First-principles data

When titanium orthosilicate in #216 (+3.6% [110]/[001] shear strain) is calculated with DFT-PBEsol (remark: doubtful: it includes the strain energy of another functional's geometry), the E_strain is 2.989 meV per atom.